Relaxed structures from a DFT study of F on P's site in InAlP2 (P-4m2)

They can include metastable forms and reference structures, such as a clean host or a free molecule. Learned potentials proposed many of the starting structures, and made any amorphous part.

A periodic cell (Al24FIn24P47), relaxed in r2SCAN:
96
Lattice="0 8.0328 11.3876 8.0328 -12.0491 0 8.0328 12.0491 0" pbc="T T T"
In 8.031 -4.168 0.021
In 4.019 -4.014 0.005
In 12.043 -4.015 0.004
In 3.975 0.02 0.015
In 8.031 -0.027 0.018
In 12.086 0.022 0.012
In 3.974 3.998 0.004
In 8.035 4.028 0.005
In 12.096 3.997 0.005
In 8.033 8.187 0.013
P 8.031 -6.3 1.468
P 8.03 -2.085 1.534
P 12.056 -1.999 1.549
P 4.005 6.014 1.546
P 12.057 6.015 1.545
P 8.029 6.091 1.512
P 8.029 10.311 1.469
P 4.008 -2 1.553
P 3.859 2.012 1.606
P 8.035 2.005 1.566
P 12.209 2.012 1.605
F 8.025 -10.026 2.726
Al 6.055 -6.064 2.808
Al 10.006 -6.07 2.811
Al 6.022 -2.025 2.838
Al 10.038 -2.028 2.835
Al 5.967 2.016 2.836
Al 10.098 2.013 2.837
Al 6.027 6.039 2.825
Al 10.033 6.04 2.821
Al 6.054 10.076 2.81
Al 10.004 10.075 2.808
Al 1.876 2.012 3.042
Al 14.183 2.011 3.051
P 6.039 -4.05 4.107
P 10.025 -4.053 4.106
P 6.024 0.001 4.119
P 10.042 -0.004 4.117
P 6.024 4.028 4.128
P 10.044 4.029 4.124
P 6.048 8.055 4.104
P 10.017 8.055 4.104
P 1.998 4.039 4.211
P 14.072 4.05 4.208
P 6.04 12.018 4.204
P 10.015 12.023 4.194
In 4.024 8.023 5.646
In 12.04 8.022 5.644
In 8.033 -4.014 5.68
In 4.031 0.007 5.692
In 8.033 0.003 5.672
In 12.024 0.002 5.704
In 4.045 4.018 5.72
In 8.034 4.022 5.682
In 12.024 4.021 5.711
In 8.032 8.03 5.69
In 8.031 12.014 5.776
In 8.033 16.087 5.777
P 8.033 -2.008 7.223
P 8.033 2.01 7.224
P 4.02 6.043 7.245
P 8.03 6.029 7.248
P 12.041 6.04 7.244
P 4.043 10.02 7.208
P 12.017 10.027 7.199
P 8.03 -5.993 7.274
P 4.022 2 7.255
P 12.041 2.008 7.254
P 8.03 10.004 7.287
P 8.029 14.046 7.286
Al 5.985 -2.006 8.486
Al 10.075 -2.01 8.495
Al 6.038 2.001 8.544
Al 10.026 2.001 8.542
Al 2.01 6.044 8.556
Al 6.023 6.026 8.558
Al 10.034 6.023 8.559
Al 14.047 6.046 8.555
Al 6.014 10.025 8.565
Al 10.046 10.026 8.561
Al 6.011 14.058 8.575
Al 10.047 14.054 8.571
P 6.035 -0.022 9.803
P 10.034 -0.019 9.803
P 2.01 4.032 9.843
P 6.03 4.004 9.843
P 10.032 4.002 9.843
P 14.055 4.037 9.846
P 2.002 8.059 9.818
P 14.057 8.067 9.811
P 6.01 8.028 9.87
P 10.053 8.028 9.868
P 6.01 12.037 9.858
P 10.061 12.035 9.859
In 8.028 -3.535 11.344
In 8.033 -0.485 11.34

A periodic cell (Al24FIn24P47, charge +1, atomic moments summing to 0.4 μB), relaxed in r2SCAN:
96
Lattice="0 8.0328 11.3876 8.0328 -12.0491 0 8.0328 12.0491 0" pbc="T T T"
In 4.011 0.015 0.029
In 8.03 -0.008 0.007
In 12.044 0.018 0.027
In 4.009 4.008 0.021
In 8.029 4.019 0.003
In 12.05 4.007 0.024
P 8.026 -6.164 1.511
P 8.027 -2.046 1.539
P 12.048 -2.003 1.549
P 4.007 6.026 1.545
P 12.045 6.028 1.546
P 8.024 6.062 1.525
P 8.024 10.189 1.508
P 4.008 -2.004 1.552
P 3.856 2.014 1.591
P 8.027 2.008 1.561
P 12.201 2.014 1.593
F 8.018 -10.03 2.518
Al 6.021 -6.039 2.828
Al 10.029 -6.042 2.828
Al 6.019 -2.015 2.839
Al 10.034 -2.017 2.837
Al 5.963 2.017 2.837
Al 10.09 2.015 2.835
Al 6.021 6.037 2.832
Al 10.028 6.038 2.83
Al 6.023 10.061 2.83
Al 10.025 10.06 2.825
Al 1.859 2.014 2.996
Al 14.193 2.014 3.004
P 6.027 -4.032 4.119
P 10.027 -4.034 4.117
P 6.011 0.005 4.118
P 10.042 0.002 4.116
P 6.018 4.027 4.125
P 10.04 4.026 4.121
P 6.038 8.049 4.116
P 10.017 8.05 4.114
P 14.084 -0.017 4.178
P 1.976 4.036 4.181
P 14.085 4.044 4.181
P 9.997 12.034 4.169
In 8.027 -4.014 5.676
In 4.015 0.018 5.678
In 8.027 0.016 5.66
In 12.032 0.012 5.686
In 4.028 4.015 5.694
In 8.03 4.027 5.677
In 12.031 4.017 5.686
In 4.019 8.031 5.656
In 8.028 8.033 5.692
In 12.034 8.03 5.656
In 8.027 12.019 5.769
In 8.03 16.089 5.769
P 8.026 -1.999 7.215
P 4.008 2.008 7.241
P 8.027 2.014 7.221
P 12.049 2.014 7.237
P 4.017 6.037 7.228
P 8.026 6.031 7.243
P 12.038 6.032 7.226
P 4.035 10.036 7.208
P 12.016 10.043 7.2
P 8.026 -5.99 7.268
P 8.026 10.011 7.281
P 8.024 14.052 7.276
Al 5.994 -1.997 8.472
Al 10.055 -1.999 8.476
Al 6.022 2.027 8.52
Al 10.032 2.028 8.514
Al 2.014 6.025 8.531
Al 6.017 6.03 8.544
Al 10.034 6.028 8.542
Al 14.035 6.024 8.531
Al 6.01 10.034 8.557
Al 10.04 10.035 8.554
Al 6.009 14.059 8.563
Al 10.04 14.056 8.559
P 5.972 -0.01 9.79
P 10.088 -0.006 9.785
P 2.01 4.028 9.835
P 6.02 4.014 9.834
P 10.035 4.013 9.832
P 14.047 4.032 9.841
P 2.057 8.061 9.796
P 13.998 8.064 9.791
P 6.012 8.032 9.856
P 10.046 8.032 9.851
P 6.012 12.043 9.851
P 10.049 12.042 9.851
In 8.026 -3.933 11.224
In 8.031 -0.072 11.227
In 4.015 4.023 11.386
In 8.029 3.959 11.382
In 12.038 4.022 11.386
In 8.03 16.133 11.38

A periodic cell (Al24FIn24P47, charge -2), relaxed in r2SCAN with forces of up to 0.11 eV/Å left:
96
Lattice="0 8.0328 11.3876 8.0328 -12.0491 0 8.0328 12.0491 0" pbc="T T T"
In 4.029 -4.04 0.018
In 12.049 -4.033 0.017
In 4.006 -0.003 0.005
In 8.032 -0.049 0.025
In 7.981 4.032 0.006
In 8.043 8.166 0.023
In 8.064 -4.216 0.079
In 7.466 -8.857 0.572
P 8.016 1.994 1.544
P 11.89 1.997 1.52
P 8.035 6.073 1.532
P 8.072 10.27 1.464
P 8.048 -6.303 1.551
P 8.045 -2.093 1.553
P 4.035 -2.013 1.563
P 12.06 -2.004 1.555
P 4.113 2.011 1.564
P 4.017 5.995 1.563
P 12.066 5.99 1.56
F 0.91 1.976 2.186
Al 13.954 2.285 2.652
Al 6.032 6.046 2.846
Al 10.043 6.01 2.839
Al 6.084 10.139 2.794
Al 10.032 10.074 2.825
Al 6.073 -6.056 2.866
Al 10.025 -6.068 2.856
Al 6.043 -2.019 2.869
Al 10.05 -2.03 2.863
Al 6.067 2.01 2.866
Al 9.976 1.98 2.857
Al 2.33 2.002 3.097
P 14.11 0.169 3.992
P 10.036 3.997 4.149
P 10.026 8.035 4.111
P 6.039 8.091 4.105
P 6.031 -4.028 4.151
P 10.051 -4.045 4.156
P 2.108 -0.047 4.243
P 6.067 -0.004 4.17
P 10.05 -0.021 4.164
P 6.059 4.025 4.158
P 14.003 4.053 4.24
P 2.094 4.04 4.263
In 12.141 0.035 5.628
In 8.02 12.085 5.641
In 8.04 -4.026 5.718
In 8.052 3.986 5.732
In 4.043 8.044 5.695
In 8.027 8.026 5.685
In 12.029 8.009 5.68
In 8.032 16.052 5.705
In 4.095 -0.04 5.78
In 8.062 -0.036 5.751
In 4.104 4.012 5.778
In 12.006 3.989 5.764
P 4.031 10.073 7.212
P 8.007 10.058 7.21
P 8.037 -6.046 7.261
P 8.037 -2.041 7.289
P 4.053 1.984 7.3
P 8.045 1.982 7.289
P 12.017 1.966 7.286
P 4.068 6.034 7.267
P 8.031 6.017 7.253
P 11.996 6.016 7.256
P 12.043 9.988 7.268
P 8.021 14.048 7.254
Al 2.037 6.021 8.54
Al 14.025 6 8.527
Al 6.013 10.04 8.536
Al 10.006 10.031 8.526
Al 10.029 14.048 8.546
Al 6.002 -2.058 8.58
Al 10.07 -1.96 8.589
Al 6.054 1.94 8.624
Al 10.026 1.867 8.649
Al 6.049 6.007 8.588
Al 10.017 5.997 8.576
Al 6.006 14.036 8.556
P 2.02 4.011 9.841
P 14.064 4.003 9.846
P 2.071 8.015 9.777
P 10.017 8.023 9.839
P 14.049 7.963 9.809
P 9.978 12.04 9.821
P 6.037 -0.072 9.883
P 6.061 3.98 9.879
P 10.036 3.962 9.852
P 6.035 8.031 9.851
P 5.968 12.034 9.856
P 9.795 -0.073 9.999
In 8.077 -3.565 11.309
In 3.88 12.034 11.35
In 12.008 12.029 11.347
In 12.057 8.026 11.362

A periodic cell (Al24FIn24P47, charge -1, atomic moments summing to 0.4 μB), relaxed in r2SCAN with forces of up to 0.15 eV/Å left:
96
Lattice="0 8.0328 11.3876 8.0328 -12.0491 0 8.0328 12.0491 0" pbc="T T T"
In 4.019 -4.03 0.017
In 12.04 -4.018 0.022
In 3.98 0.012 0.025
In 8.03 -0.021 0.033
In 12.06 0.03 0.016
In 3.904 4.001 0.011
In 7.99 4.034 0.014
In 12.03 3.986 0
In 8.035 8.159 0.027
In 8.046 -4.165 0.051
In 7.776 -8.619 0.223
P 8.039 -6.255 1.533
P 8.034 -2.074 1.544
P 8.028 6.077 1.54
P 8.047 10.259 1.499
P 4.015 -2.01 1.56
P 12.055 -1.997 1.556
P 3.896 2.008 1.617
P 7.991 2.013 1.568
P 12.079 2.016 1.591
P 4.004 6.012 1.567
P 12.058 6.004 1.558
Al 14.266 2.164 2.723
Al 6.055 -6.043 2.848
Al 10.041 -2.02 2.848
F 0.271 1.983 2.793
Al 10.035 1.999 2.831
Al 6.022 6.049 2.848
Al 10.038 6.024 2.84
Al 6.055 10.113 2.825
Al 10.025 10.057 2.835
Al 10.019 -6.051 2.855
Al 6.028 -2.019 2.851
Al 5.968 2.009 2.857
Al 2.023 1.99 3.134
P 6.023 -4.025 4.142
P 10.035 -4.029 4.144
P 6.033 -0.006 4.15
P 10.045 -0.005 4.137
P 14.102 0.106 4.063
P 6.04 4.027 4.143
P 10.044 4.01 4.138
P 10.017 8.036 4.128
P 6.031 8.077 4.122
P 14.074 4.038 4.183
P 2.056 -0.072 4.252
P 2.054 4.058 4.257
In 12.096 0.041 5.643
In 8.029 -4.014 5.704
In 8.046 -0.006 5.705
In 8.048 4.007 5.705
In 12.045 3.988 5.712
In 4.023 8.043 5.688
In 8.021 8.028 5.7
In 12.029 8.006 5.677
In 8.006 12.041 5.707
In 8.029 16.084 5.749
In 4.072 -0.029 5.763
In 4.084 4.033 5.759
P 4.023 10.075 7.211
P 8.028 -6.007 7.278
P 8.022 -2.012 7.252
P 4.021 2.002 7.286
P 8.027 2.001 7.261
P 12.019 1.987 7.284
P 4.045 6.05 7.271
P 8.027 6.021 7.258
P 12.037 6.01 7.253
P 8.004 10.031 7.258
P 12.021 9.991 7.253
P 8.009 14.048 7.271
Al 5.988 -2.032 8.539
Al 10.054 -1.986 8.541
Al 2.019 6.029 8.548
Al 10.003 1.938 8.609
Al 6.032 1.986 8.581
Al 6.035 6.029 8.586
Al 10.032 6.01 8.563
Al 14.044 6.032 8.565
Al 5.997 10.037 8.557
Al 10.011 10.027 8.556
Al 5.999 14.048 8.578
Al 10.019 14.051 8.566
P 5.994 -0.038 9.827
P 2.009 4.023 9.849
P 2.036 8.034 9.795
P 14.063 8.031 9.845
P 10.004 12.038 9.849
P 9.871 -0.059 9.937
P 6.041 4.003 9.868
P 10.034 3.988 9.852
P 14.053 4.023 9.86
P 6.016 8.042 9.879
P 10.034 8.022 9.861
P 5.961 12.034 9.873
In 8.076 -3.602 11.377

A periodic cell (Al12FIn12P23, charge +2), relaxed in r2SCAN with forces of up to 0.58 eV/Å left:
48
Lattice="-4.0164 -8.0328 -5.6938 4.0164 -8.0328 5.6938 -8.0328 4.0164 5.6938" pbc="T T T"
Al -6.066 -6.07 -2.933
P -2.073 -12.075 -1.565
P -6.002 -8.038 -1.591
P -5.994 -4.085 -1.604
P -2.012 -8.076 -1.517
P -2.002 -4.034 -1.52
In -8 -8.051 -0.016
In 0.034 -8.06 0.049
In -4.048 -8.042 0.022
In -7.973 -4.098 -0.003
In -4.041 -4.07 0.023
P -7.928 -2.049 1.514
P -3.994 -2.041 1.541
F -0.689 -14.138 1.585
P -4.03 -10.06 1.553
P -0.01 -10.1 1.608
P -8.005 -6.069 1.564
P -4.017 -6.058 1.574
P -0.01 -6.041 1.573
P 0.006 -1.991 1.6
Al -6.033 -10.056 2.836
Al -10 -6.033 2.833
Al -2.051 -10.076 2.87
Al -2.018 -6.053 2.868
Al -6.012 -6.046 2.87
Al -5.957 -2.04 2.875
Al -2.026 -2.034 2.87
Al -9.562 -2.043 3.147
P -2.026 -8.066 4.143
P 1.955 -8.041 4.134
P -2.028 -4.042 4.138
P -5.995 -12.034 4.174
P -6.002 -8.079 4.176
P -6.021 -4.048 4.165
P -6.009 -0.021 4.153
In -8.073 -7.826 5.529
In -8.068 3.807 5.557
In -0.048 -8.061 5.712
In -3.994 -8.021 5.731
In -4.013 -4.03 5.707
In -0.056 -4.027 5.708
In -7.987 -0.011 5.733
P -0.051 -6.039 7.232
P -4.008 -2.017 7.242
P -4.009 -6.027 7.27
Al -5.996 -6.06 8.543
Al -6.011 -2.025 8.512
Al -2.016 -6.045 8.572

A periodic cell (Al24FIn24P47, charge +2), relaxed in r2SCAN with forces of up to 0.41 eV/Å left:
96
Lattice="0 8.0328 11.3876 8.0328 -12.0491 0 8.0328 12.0491 0" pbc="T T T"
In 4.061 -0.041 0.005
In 11.99 -0.007 0.01
In 8.032 4.024 0.001
In 11.99 4.021 0.018
In 4.061 4.061 0.008
In 8.034 8.037 0.001
P 8.041 -2.023 1.55
P 4.112 2.01 1.513
P 8.057 2.007 1.538
P 12.005 2.003 1.534
P 8.041 -6.063 1.587
P 4.034 -2.022 1.552
P 12.046 -2.008 1.551
F 15.354 1.956 1.573
P 4.04 6.041 1.551
P 8.039 6.037 1.55
P 12.043 6.024 1.551
P 8.037 10.082 1.59
Al 10.086 -6.019 2.841
Al 6.038 -2.02 2.848
Al 10.042 -2.015 2.849
Al 14.019 1.992 2.755
Al 10.081 10.037 2.845
Al 5.998 -6.04 2.856
Al 6.097 2.008 2.865
Al 10.032 2.005 2.861
Al 6.04 6.034 2.853
Al 10.039 6.028 2.853
Al 5.998 10.049 2.861
Al 2.492 2.013 3.155
P 6.026 -4.028 4.136
P 10.042 -4.026 4.14
P 6.037 -0.008 4.14
P 10.047 -0.007 4.141
P 14.079 0.028 4.105
P 6.039 4.021 4.144
P 10.043 4.016 4.141
P 14.087 3.974 4.09
P 6.029 8.04 4.14
P 10.036 8.041 4.139
P 2.002 -0.006 4.161
P 2.009 4.035 4.17
In 8.031 -4.029 5.681
In 4.056 -0.006 5.72
In 8.047 0.003 5.691
In 12.062 0.021 5.674
In 4.062 4.041 5.732
In 8.048 4.016 5.704
In 12.066 3.992 5.661
In 16.035 4.006 5.712
In 4.021 8.038 5.686
In 8.031 8.035 5.696
In 12.047 8.017 5.681
In 8.002 12.072 5.717
P 8.032 -6.022 7.244
P 8.035 -2.017 7.229
P 4.01 2.012 7.247
P 8.037 2 7.25
P 12.053 2.01 7.242
P 8.035 6.024 7.238
P 12.048 6.001 7.217
P 8.027 10.047 7.235
P 12.038 10.027 7.233
P 4.022 10.052 7.223
P 4.015 6.048 7.262
P 8.031 14.068 7.258
Al 6.024 -2.01 8.495
Al 10.042 -2.006 8.5
Al 6.021 2.027 8.527
Al 10.046 2.019 8.532
Al 2.001 6.021 8.543
Al 6.038 6.024 8.542
Al 10.041 6.012 8.526
Al 14.042 6.005 8.514
Al 6.021 10.045 8.531
Al 10.027 10.043 8.535
Al 6.019 14.064 8.544
Al 10.036 14.067 8.548
P 5.951 -0.017 9.814
P 10.081 -0.026 9.841
P 2.011 4.027 9.844
P 6.03 4.014 9.839
P 10.048 4.01 9.839
P 14.062 4.024 9.838
P 6.035 8.036 9.826
P 10.028 8.024 9.813
P 13.986 8.046 9.809
P 6.033 12.051 9.827
P 10.027 12.053 9.823
P 2.033 8.068 9.854
In 7.995 0.246 11.19
In 7.981 19.874 11.223
In 4.022 4.007 11.384
In 8.041 4.019 11.383
In 12.055 4.03 11.382
In 8.037 8.023 11.385

A periodic cell (Al24FIn24P47, charge +2), relaxed in r2SCAN with forces of up to 0.31 eV/Å left:
96
Lattice="0 8.0328 11.3876 8.0328 -12.0491 0 8.0328 12.0491 0" pbc="T T T"
In 4.031 -4.039 0.001
In 8.049 -4.046 0.011
In 12.059 -4.016 0.002
In 4.067 -0.05 0.014
In 8.046 -0.025 0.001
In 12.007 -0.011 0.02
In 4.044 4.041 0.011
In 8.03 4.015 0.005
In 11.99 4.013 0.013
In 8.049 8.018 0.005
F 7.288 -9.827 1.546
P 4.125 1.996 1.52
P 8.062 1.994 1.537
P 12.005 2.004 1.541
P 8.04 -6.08 1.603
P 4.053 -2.036 1.558
P 8.049 -2.038 1.554
P 12.053 -2.017 1.555
P 4.043 6.028 1.56
P 8.043 6.024 1.56
P 12.052 6.014 1.556
P 8.051 10.069 1.582
Al 10.086 -6.034 2.848
Al 14.021 2.063 2.757
Al 10.095 10.028 2.841
Al 6.002 -6.036 2.874
Al 6.053 -2.025 2.862
Al 10.049 -2.026 2.855
Al 6.108 2.002 2.87
Al 10.032 1.997 2.864
Al 6.045 6.032 2.864
Al 10.048 6.02 2.857
Al 6.012 10.059 2.854
Al 2.514 1.998 3.168
P 10.05 -4.039 4.144
P 10.056 -0.016 4.143
P 14.107 0.058 4.074
P 10.044 4.007 4.146
P 14.074 3.996 4.135
P 6.04 8.048 4.14
P 10.045 8.034 4.141
P 6.033 -4.029 4.151
P 2.015 -0.022 4.166
P 6.053 -0.011 4.151
P 2.017 4.017 4.175
P 6.052 4.014 4.153
In 8.042 -4.037 5.69
In 4.068 -0.024 5.726
In 8.062 -0.012 5.703
In 12.088 0.016 5.657
In 4.071 4.021 5.735
In 8.054 4.005 5.716
In 12.049 3.982 5.69
In 4.031 8.038 5.688
In 8.04 8.03 5.698
In 12.051 8.012 5.689
In 8.013 12.065 5.711
In 8.015 16.043 5.719
P 8.042 -6.035 7.249
P 8.043 -2.028 7.241
P 8.04 6.019 7.245
P 12.046 5.997 7.229
P 8.031 10.042 7.234
P 12.044 10.014 7.244
P 4.035 10.054 7.222
P 4.022 1.994 7.255
P 8.039 1.986 7.261
P 12.051 1.985 7.258
P 4.039 6.038 7.252
P 8.032 14.053 7.265
Al 6.031 -2.02 8.508
Al 10.054 -2.006 8.506
Al 6.03 2.003 8.546
Al 2.026 5.998 8.525
Al 10.043 6 8.539
Al 14.044 5.989 8.513
Al 6.027 10.036 8.538
Al 10.03 10.033 8.54
Al 10.039 1.983 8.557
Al 6.047 6.01 8.553
Al 6.021 14.05 8.557
Al 10.043 14.054 8.55
P 5.962 -0.036 9.834
P 2.023 4.015 9.842
P 6.042 3.997 9.849
P 10.051 3.99 9.844
P 14.071 4.014 9.846
P 2.074 8.043 9.824
P 6.043 8.025 9.833
P 10.041 8.015 9.822
P 13.992 8.028 9.809
P 6.027 12.039 9.839
P 10.023 12.044 9.825
P 10.038 -0.056 9.886
In 8.023 19.774 11.138
In 7.958 0.124 11.304

A periodic cell (Al12FIn12P23), relaxed in r2SCAN with forces of up to 0.62 eV/Å left:
48
Lattice="-4.0164 -8.0328 -5.6938 4.0164 -8.0328 5.6938 -8.0328 4.0164 5.6938" pbc="T T T"
F -3.083 -6.075 -3.771
Al -6.185 -6.037 -2.931
P -2.046 -12.058 -1.63
P -5.977 -8.014 -1.63
P -6.01 -4.061 -1.621
P -1.928 -8.074 -1.503
P -1.944 -4.021 -1.508
In -7.988 -8.019 -0.025
In -3.987 -8.03 -0.024
In -4.009 -4.062 -0.016
In -8.032 -4.041 -0.024
In -0.136 -15.659 0.087
In -0.139 -12.458 0.074
P 0.001 -10.257 1.527
P -4.031 -10.055 1.511
P -8.009 -6.031 1.544
P -0.015 -6.037 1.493
P -7.878 -2.028 1.53
P -3.97 -2.017 1.504
P 0.035 -1.817 1.508
P -4.045 -6.055 1.557
Al -2.014 -10.072 2.796
Al 2 -10.087 2.839
Al -6.022 -10.048 2.841
Al -10.021 -6.003 2.824
Al -2.01 -6.039 2.806
Al -1.963 -2.002 2.786
Al -6.042 -6.071 2.892
Al -5.928 -2.021 2.851
Al -9.733 -2.035 2.984
P -2.048 -8.058 4.084
P 1.963 -8.041 4.075
P -5.998 -4.038 4.145
P -2.019 -4.013 4.076
P -5.99 0.005 4.137
P -6.089 -12.004 4.199
P -6.098 -8.096 4.201
In -0.042 -8.048 5.632
In -0.021 -4.007 5.62
In -4.034 -8.049 5.681
In -7.971 -4.142 5.743
In -3.99 -4.024 5.684
In -7.975 0.092 5.731
P -4.035 -6.036 7.232
P -0.118 -6.015 7.18
P -4.007 -2.005 7.214
Al -6.059 -2.018 8.482
Al -2.075 -5.994 8.583

A periodic cell (Al12FIn12P23), relaxed in r2SCAN with forces of up to 0.54 eV/Å left:
48
Lattice="-4.0164 -8.0328 -5.6938 4.0164 -8.0328 5.6938 -8.0328 4.0164 5.6938" pbc="T T T"
Al -6.354 -6.046 -2.81
P -6.068 -8.034 -1.559
P -2.007 -7.982 -1.625
P -6.041 -4.038 -1.594
P -2.015 -4.027 -1.603
P -1.875 -12.091 -1.454
In -4.013 -8.004 -0.052
In -8.029 -4.031 -0.026
In -4.023 -4.039 -0.036
In -0.009 -3.977 0.005
P 0.015 -10.146 1.526
P -4 -10.032 1.483
P -8.022 -6.022 1.547
P -4.005 -6.026 1.531
P 0.032 -6.026 1.544
P -7.933 -1.993 1.474
P -3.993 -2.021 1.518
F -1.16 -14.111 1.588
P 0.047 -1.898 1.564
Al -9.926 -1.974 2.704
Al -2.009 -10.064 2.795
Al -5.985 -10.03 2.8
Al -6.012 -6.031 2.834
Al -1.985 -6.025 2.815
Al -5.983 -2.002 2.838
Al -1.994 -1.994 2.82
Al 1.995 -9.999 2.87
Al -9.993 -6.057 2.894
P -6.015 -12.019 4.116
P -5.986 -8.046 4.106
P -1.956 -8.046 4.079
P -6.007 -4.017 4.114
P -1.978 -4.011 4.1
P -6.046 0.005 4.136
P 2.097 -7.997 4.225
In -3.963 -8.011 5.624
In 0.018 -8.028 5.681
In -8.019 -4.051 5.671
In -3.989 -4.008 5.668
In 0.037 -4.032 5.659
In -4.045 -0.006 5.709
In -7.895 -11.746 5.845
In -7.828 -8.39 5.89
P -4.088 -6.02 7.21
P -0.225 -6.021 7.219
P -4.003 -2.016 7.234
Al -2.15 -6.013 8.555
Al -5.993 -2.007 8.572

A periodic cell (Al12FIn12P23, charge +1, atomic moments summing to 0.4 μB), relaxed in r2SCAN with forces of up to 0.47 eV/Å left:
48
Lattice="-4.0164 -8.0328 -5.6938 4.0164 -8.0328 5.6938 -8.0328 4.0164 5.6938" pbc="T T T"
F -4.758 -6.292 -3.901
Al -6.142 -6.124 -2.821
P -2.006 -12.085 -1.561
P -5.999 -4.092 -1.586
P -6.046 -8.092 -1.518
P -2.011 -8.069 -1.538
P -2.002 -4.023 -1.538
In -0.008 -15.951 -0.001
In -4.034 -8.05 0.019
In -8 -4.085 -0.019
In -4.028 -4.068 0.016
P 0.013 -10.175 1.539
P -3.995 -10.081 1.53
P 0.004 -6.047 1.535
P -7.933 -2.039 1.501
P -3.986 -2.043 1.546
P -8.014 -6.053 1.562
P -4 -6.057 1.563
P 0.013 -1.919 1.561
Al -5.993 -10.063 2.823
Al -2.002 -10.104 2.834
Al -1.989 -6.066 2.847
Al -10.014 -6.048 2.839
Al -6.007 -6.043 2.848
Al -5.962 -2.032 2.869
Al -1.997 -2.04 2.86
Al -9.628 -2.031 3.078
P -5.968 -8.066 4.113
P -1.985 -8.087 4.114
P 1.996 -8.044 4.146
P -1.994 -4.057 4.129
P -6.013 -4.045 4.145
P -6.006 -12.04 4.154
P -6.019 -0.019 4.154
In -7.983 -8.171 5.632
In -0.014 -8.065 5.7
In -3.979 -8.03 5.676
In -7.998 -4.087 5.722
In 0.003 -4.055 5.687
In -3.996 -4.037 5.69
In -8.003 0.03 5.731
In -4.026 -0.04 5.727
P -0.063 -6.054 7.243
P -4.014 -6.044 7.242
P -4.004 -2.047 7.257
Al -6.005 -6.044 8.527
Al -6.022 -2.037 8.526
Al -2.039 -6.042 8.567

A periodic cell (Al24FIn24P47, charge -2), relaxed in r2SCAN with forces of up to 0.25 eV/Å left:
96
Lattice="0 8.0328 11.3876 8.0328 -12.0491 0 8.0328 12.0491 0" pbc="T T T"
In 4.026 -4.042 0.023
In 12.043 -4.029 0.026
In 3.993 -0.008 0.012
In 8.03 -0.04 0.042
In 7.975 4.036 0.014
In 8.045 8.159 0.037
In 8.063 -4.209 0.085
In 7.492 -8.818 0.542
P 11.876 2.001 1.533
P 8.033 6.07 1.546
P 8.072 10.262 1.488
P 8.047 -6.294 1.564
P 8.042 -2.09 1.555
P 4.03 -2.019 1.563
P 12.059 -2.003 1.558
P 4.007 2.007 1.581
P 7.971 2.006 1.558
P 4.009 6 1.569
P 12.063 5.992 1.563
F 0.627 1.972 2.545
Al 13.977 2.281 2.632
Al 10.043 6.012 2.847
Al 6.076 10.14 2.809
Al 10.037 10.054 2.837
Al 10.025 -6.061 2.868
Al 6.064 -6.048 2.867
Al 6.037 -2.023 2.866
Al 10.048 -2.026 2.86
Al 6 2.003 2.869
Al 9.949 1.986 2.863
Al 6.024 6.049 2.851
Al 2.226 1.984 3.137
P 14.102 0.171 3.999
P 10.026 8.028 4.132
P 6.033 8.092 4.113
P 6.023 -4.024 4.16
P 10.045 -4.035 4.159
P 6.051 -0.012 4.171
P 10.041 -0.019 4.161
P 6.052 4.025 4.151
P 10.031 4.004 4.155
P 14.016 4.053 4.227
P 2.111 -0.082 4.266
P 2.1 4.052 4.278
In 12.129 0.044 5.627
In 8.013 12.076 5.646
In 8.035 -4.023 5.718
In 8.054 -0.028 5.743
In 8.045 3.992 5.73
In 4.035 8.047 5.699
In 8.02 8.027 5.694
In 12.029 8.003 5.693
In 8.031 16.061 5.711
In 4.098 -0.054 5.801
In 4.111 4.024 5.788
In 12.016 3.995 5.761
P 4.029 10.083 7.211
P 8.002 10.054 7.219
P 8.031 -6.033 7.269
P 8.027 -2.034 7.282
P 4.044 1.987 7.315
P 8.035 1.986 7.285
P 12.021 1.975 7.291
P 4.068 6.044 7.277
P 8.023 6.02 7.26
P 12.012 6.014 7.276
P 12.035 9.974 7.285
P 8.01 14.046 7.255
Al 2.033 6.014 8.537
Al 6.008 10.039 8.543
Al 9.997 10.026 8.541
Al 6 -2.054 8.582
Al 10.064 -1.962 8.574
Al 10.02 1.887 8.639
Al 6.05 1.952 8.625
Al 6.045 6.016 8.602
Al 10.016 5.997 8.577
Al 14.038 6.015 8.558
Al 6.005 14.04 8.572
Al 10.017 14.048 8.554
P 2.016 4.012 9.848
P 2.071 8.012 9.763
P 10.011 8.019 9.85
P 14.075 7.987 9.849
P 9.972 12.04 9.828
P 6.02 -0.067 9.877
P 6.059 3.988 9.89
P 10.034 3.969 9.858
P 14.061 4.009 9.864
P 6.034 8.04 9.871
P 5.96 12.03 9.867
P 9.8 -0.065 9.981
In 8.126 -3.561 11.355
In 12.051 8.033 11.374
In 3.872 12.041 11.363
In 11.998 12.028 11.356

A periodic cell (Al12FIn12P23, charge -2), relaxed in r2SCAN with forces of up to 0.62 eV/Å left:
48
Lattice="-4.0164 -8.0328 -5.6938 4.0164 -8.0328 5.6938 -8.0328 4.0164 5.6938" pbc="T T T"
F -2.952 -6.389 -3.753
Al -6.074 -5.763 -3.077
P -5.963 -7.854 -1.7
P -2.065 -12.11 -1.588
P -1.9 -8.141 -1.453
P -1.971 -4.059 -1.517
P -6.074 -3.957 -1.513
In -7.935 -8.01 -0.041
In -4.011 -8.002 -0.047
In -8.043 -4.026 0.046
In -4.03 -4.029 -0.008
In -0.493 -12.851 0.396
P -0.041 -10.358 1.486
P -4.039 -10.024 1.501
P -0.02 -6.045 1.493
P -3.953 -1.988 1.518
P 0.062 -1.781 1.472
P -8 -6.047 1.577
P -4.053 -6.035 1.564
P -7.861 -1.999 1.572
Al 1.927 -10.144 2.785
Al -2.01 -10.043 2.806
Al -10.03 -6.065 2.847
Al 1.962 -6.064 2.815
Al -2.015 -5.999 2.809
Al -1.931 -1.893 2.779
Al -6.007 -10.038 2.875
Al -6.03 -6.136 2.944
Al -5.91 -2.038 2.873
Al -9.687 -2.113 3.039
P 1.934 -8.128 4.023
P -5.954 -12.101 4.085
P -2.053 -8.016 4.088
P -2.04 -3.942 4.057
P -6 -4.061 4.16
P -5.98 -0.019 4.155
P -6.203 -8.124 4.275
In -8.022 -11.614 5.522
In -4.087 -8.053 5.64
In -0.025 -8.035 5.616
In -0.06 -4.009 5.631
In -3.991 -4.024 5.707
In -7.988 0.098 5.738
In -7.956 -4.204 5.799
P -4.059 -6.059 7.235
P -0.131 -6.031 7.165
P -4.006 -2.003 7.238
Al -2.05 -6.068 8.516
